Simulation summary

Crystal; Symmetry; Case; Theory; Remark; Result
pristine TiN(100); -; "surface Ti atom (bonded to 5 N, and to Cl of the adsorbate; 0.1 Å below the adsorbate-free surface's top heavy atom; one of 3 alike) beside reacted PCl3 (split into Cl2P (on Ti) and Cl (on Ti)), adsorption density 0.86 nm⁻²"; PBEsol ΔSCF on r2SCAN+rVV10 geometries; "its lab check passed, but had no case like this; its calibration, in a metal, may not carry over; other products may be lower"; Ti 2p3/2 BE (vs. EF, one-point calibration to experiment) 454.93 eV
zinc-blende CdTe; F-43m; vacancy of Te, charge 0, atom: Cd with 3 Te at 2.76 to 2.77 Å, 3.4 Å from the defect; HSE06 ΔSCF on r2SCAN geometries; such values missed their lab check, which had only other elements; Cd 3d core-electron binding energy shift (ΔCEBE) relative to the pristine lattice 0.50 eV
Ni(CH2CHCH)Cp adsorbed on Ni/Si-terminated NiSi(010) (axes b < a < c); -; -; r2SCAN+rVV10//rev-vdW-DF2; "the same calculation in rev-vdW-DF2 missed its lab check; an adsorbate's ring lies on the surface, and has nearly left its metal"; energy of formation from Ni(s), CH4(g) and H2(g) 7.61 eV
Si0.5Ge0.5(100)-(2×1), with one Cl on each dimer atom; -; "etch step (*Ge)GeCl3 + *Ge-Cl → *Ge + *Ge + GeCl4(g) (GeCl4 leaving, with a neighbour's Cl; once the site has reacted with 2 Cl2), initial bond lengths of one Ge at the site: Ge–Cl 2.17, 2.17 and 2.18 Å, Ge–Ge 2.57 Å, 1.22 nm² surface cell"; rev-vdW-DF2//r2SCAN+rVV10; "r2SCAN+rVV10 missed its lab check on barriers; a lower path may exist; includes the strain of a crowded layer; one random arrangement of the alloy"; "activation barrier from an intermediate 0.73 eV; Ea,rev (from the adsorbed products) 0.82 eV"
hydroxylated hexagonal La2O3(0001), with 10.0 OH per nm²; -; "C atom (in C2H5Zn; bonded to 2 H, C and Zn) of the adsorbed product of the step O-H* + ZnEt2 → O-ZnEt* + C2H6, coverage 0.83 per nm²"; r2SCAN+rVV10; "one of several forms of this termination; the surface is metastable, as it has a lower form; the product may have lower forms"; "minimum bond distance r_min(C–H) 1.09 Å; maximum C–H bond length 1.10 Å; bond length d(C-C) 1.54 Å; bond length d(C-Zn) 1.97 Å; height along the surface normal, measured from the adsorbate-free slab's topmost heavy atom 2.9 Å"
zircon (ZrSiO4); -; H_{i}–Al_{Si}, defect charge -1, electron spin 1/2, point symmetry ~C1; r2SCAN on HSE06 geometries; this charge is never the stable one; "summed spin population Σρ(Al) 0.00 electrons; summed spin population Σρ(H) 0.02 electrons; summed spin population Σρ(O) 0.19 electrons; summed spin population Σρ(Si) 0.02 electrons; summed spin population Σρ(Zr) 0.77 electrons"
MoO2Cl2 on the clean rutile GeO2(110) surface; -; adsorbed without dissociation, 0.93/nm²; r2SCAN+rVV10; -; "net QTAIM charge of the adsorbate -0.04 e; vacuum level shift upon adsorption -0.01 eV"
Si/Ti-terminated TiSi(210) with F in a subsurface interstitial position; -; axes b < c < a, the most weakly bound atom of an adsorbed layer of 10.3 F atoms/nm² (10 per cell), with the others left on the surface, most stable site 2.15 to 4.3 Å deep; rev-vdW-DF2; "this method missed its lab check on pure metals; reference state: metastable, as a structure with a displaced host atom lies lower"; relative energy vs. surface F 2.44 eV
gas-phase dissociative electron attachment e⁻ + MnEt(CO)4 → MnEt(CO)3⁻ + CO; -; -; r2SCAN-D4//ωB97X-D3(BJ); "not checked against measurements; the double hybrid and the other functionals disagree"; thermochemical threshold at 0 K -0.11 eV
boundary diffusion of Mg along the commensurate (coincidence) Cu(111)/3C-SiC(111) interface, Si termination; -; near-coincidence 13:9 cell, rotated through 13.9°, SiC layer under -1.4% and -1.4% in-plane strain; RPBE; "the same calculation in r2SCAN missed its lab check; an idealized interface"; "relative stability of substitutional Mg (energy above the lowest-energy Mg state there) 0.00 eV; relative energy of the substitutional Mg–vacancy pair on Cu sites, referenced to the most stable Mg state there 0.72 eV"
wurtzite GaN; P63mc; In on Ga's site next to interstitial Ga, charge +3; r2SCAN meta-GGA; -; "3-atom average of the Ga net atomic charge (Bader) at 3.9 Å from the defect center 1.57 e; Bader effective charge of an individual N atom at a distance of 4.3 Å from the defect center -1.61 e"
amorphous indium gallium zinc oxide with an atomic ratio of In:Ga:Zn = 5:1:3; -; O atom (bonded to 3 In and 1 Ga at 2.14 to 2.22 Å), pristine, quenched model 6; LAK on r2SCAN geometries; "such values missed their lab check; a learned potential made the glass; the sign means little, as η is near 1"; oxygen-17 quadrupolar coupling C_Q 1.72 MHz